Task: estimate the r2SCAN+rVV10 result for a manganese adatom on molybdenum (211) (remark: the slab's magnetism may be an artefact).
Answer: distance to the nearest Mo atom (at its lowest site) 2.62 Å, height above the clean surface's outermost atom (at its lowest site) 1.31 Å, Bader charge (at its lowest site) 0.22 e and magnitude of its Hirshfeld spin moment (at its lowest site) 4.33 μB